Calculated properties

CAN-GeO2 (320 K, 6 bar), Cl2/N2 mixture, 5% Cl2 / r²SCAN-D4 / selectivity: 504